[r2SCAN meta-GGA] a-In-Ga-O (cation ratio In:Ga = 1:5), Ga atom (with a share of the trapped electrons; neighbours O at 1.89, 1.89 and 1.94 Å; nearest metal Ga at 2.49 Å; 4.55 Å from the defect) at an O vacancy holding one H (charge -1; as H on metal; the missing O was bonded to 3 Ga; nearest metals Ga at 1.6 Å, Ga at 1.8 Å, Ga at 2.5 Å, Ga at 3.4 Å and Ga at 3.6 Å) (remark: not checked against measurements; a learned potential made the glass; metals trap two of the electrons, and in HSE06 such forms are almost never as stable as charge +1; without the cell's charged background, about 0.2 eV higher per unit of positive charge; with the core hole its sign may differ): Ga 1s XPS binding energy shift (initial-state approximation) referenced to the mean of all Ga sites in the defect-free film = -0.08 eV, initial-state Ga 1s core-level shift (CLS) from the same atom's binding energy in the pristine structure = -0.23 eV
[r2SCAN meta-GGA] amorphous Ga-Zn oxide (Ga:Zn = 1:1), Ga atom (with a share of the trapped electrons; neighbours O at 1.85, 1.85 and 1.94 Å; nearest metal Ga at 2.46 Å; 1.43 Å from the defect) at an O vacancy with one H 2.2 Å away (charge -1; as H on metal; the missing O was bonded to 2 Ga and 2 Zn; the metals nearest to the vacant site are Ga at 1.4 Å, Ga at 1.6 Å, Zn at 2.1 Å, Zn at 2.6 Å and Zn at 2.7 Å) (remark: not checked against measurements; a learned potential made the glass; metals trap two of the electrons; without the cell's charged background, about 0.2 eV higher per unit of positive charge; with the core hole its sign may differ): Ga 1s XPS binding energy shift (initial-state approximation) referenced to the mean of all Ga sites in the defect-free film = -0.07 eV, initial-state Ga 1s core-level shift (CLS) from the same atom's binding energy in the pristine structure = -0.14 eV
[r2SCAN meta-GGA] amorphous oxide with a metal composition of In:Ga:Zn = 1:4:1, Ga atom (bonded to 4 O; 3.92 Å from the defect) at interstitial H (charge -1; as a hydroxyl; nearest metals Ga at 2.4 Å, In at 2.7 Å, Ga at 3.0 Å, Ga at 3.3 Å and Ga at 3.4 Å) (remark: not checked against measurements; a learned potential made the glass; metals trap two of the electrons, and in HSE06 such forms are almost never as stable as charge +1; includes a lasting rearrangement of the glass; without the cell's charged background, about 0.2 eV higher per unit of positive charge; with the core hole its sign may differ): Ga 1s XPS binding energy shift (initial-state approximation) referenced to the mean of all Ga sites in the defect-free film = -0.24 eV, initial-state Ga 1s core-level shift (CLS) from the same atom's binding energy in the pristine structure = 0.07 eV
[r2SCAN meta-GGA] a-In-Ga-O (cation ratio In:Ga = 1:1), Ga atom (bonded to 4 O; 3.79 Å from the defect) at interstitial H (charge +1; as a hydroxyl; nearest metals In at 2.5 Å, In at 2.6 Å, In at 2.7 Å, Ga at 2.8 Å and Ga at 2.8 Å) (remark: not checked against measurements; a learned potential made the glass; includes a lasting rearrangement of the glass; without the cell's charged background, about 0.2 eV higher per unit of positive charge; with the core hole its sign may differ): Ga 1s XPS binding energy shift (initial-state approximation) referenced to the mean of all Ga sites in the defect-free film = 0.09 eV, initial-state Ga 1s core-level shift (CLS) from the same atom's binding energy in the pristine structure = -0.01 eV